Q: What does r2SCAN+rVV10 give for KSn2N2 (space group R-3m)?
A: The average volume per atom is 17.1 Å³/atom.

Task: estimate the r2SCAN+rVV10 result for ScSI (space group Pmmn).
Answer: average volume per atom 29.5 Å³/atom